{"compound": "rutile titanium dioxide", "system": "Ga_Ti–Ga_Ti pair, charge -1, spin 1/2, about C2 symmetry, nucleus: Ga with 6 O at 1.93 to 2.04 Å, part of the defect, 2.04 Å from the atom with the most spin, mean of 2 alike", "method": "r²SCAN on HSE06 geometries", "remark": "this charge is never the stable one", "quadrupole coupling eQVzz/h of ⁶⁹Ga [MHz]": -10.3, "net spin on the atom (in its Voronoi cell) [electrons]": -0.007}
{"compound": "zirconium disilicide", "space_group": "Cmcm", "system": "Cr diffusion by exchange with a vacancy, Zr-site substitution with a V_Zr partner, c < a < b setting", "method": "r²SCAN", "Bader charge of Cr (in the lowest state) [e]": 0.73, "magnetic moment of Cr (in the lowest state) [μB]": 2.55, "relaxation volume (in the lowest state) [Å³]": -17.1, "shortest Cr-Si distance (in the lowest state) [Å]": 2.55}